Computed values

With PBEsol, we obtain for Zr2HgAl in P4/mmm a volume per atom of 20 Å³/atom. With vdW-DF-cx, we obtain for orthorhombic Hf2Fe2Zn in #71 a volume per atom of 15 Å³/atom.